Q: What does RPBE//rev-vdW-DF2 give for the reaction HCOOH* → HCO* + OH* on Ru(0001) precovered with 2.9 tmm per nm² (1.02 nm² cell, tmm: trimethylenemethane) (remark: an adsorbed state may be short-lived)?
A: The E_a,rev (from separately adsorbed products) is 0.38 eV.

Task: estimate the DD-PBE0 on HSE06 geometries result for a Ge substitutional on Al complexed with a Mg substitutional on Al in AlN (aluminum nitride) (q = -1, S = 1/2, approximately C1 symmetry) (remark: this charge is never the stable one).
Answer: total spin population on the Al atoms 0.18 electrons, total spin population on the Ge atoms 0.28 electrons, total spin population on the Mg atoms 0.00 electrons and total spin population on the N atoms 0.54 electrons